Cd$_{4}$OS$_{3}$(100) surface in #31; r²SCAN; E$_{surf}$ 0.5 J m-2
CIPS (CuInP$_{2}$S$_{6}$), (113) surface; r²SCAN (remark: perhaps lowered by a distortion); E$_{surf}$ 0.3 J m-2
Ba$_{3}$Cu$_{4}$As$_{4}$(110) surface in #71; r²SCAN; E$_{surf}$ 0.5 J m-2
AgInSnSe4 in I-4, (102) surface; r2SCAN+rVV10 (remark: may be polar); E$_{surf}$ 0.6 J m-2
stephanite (Ag$_{5}$SbS$_{4}$), (111) surface; r2SCAN+rVV10; E$_{surf}$ 0.5 J m-2
double perovskite LiLa$_{2}$SbO$_{6}$(011) surface; r²SCAN (remark: perhaps lowered by a distortion); E$_{surf}$ 1.2 J m-2
Ni$_{3}$PtGa$_{4}$(10$\bar{1}$1) surface in #146, no spin; r²SCAN; E$_{surf}$ 1.4 J m-2
AlB2-type TaB2 in P6/mmm, (11-22) surface; GGA-PBEsol; E$_{surf}$ 2.1 J m-2